{"formula": "MnCu5Sn2", "sg": "Amm2", "xc": "DFT (r2SCAN)", "cell volume per atom [A^3/atom]": 14.5}
{"formula": "BaAc2O4", "sg": "R-3m", "xc": "DFT (r2SCAN)", "cell volume per atom [A^3/atom]": 19.3}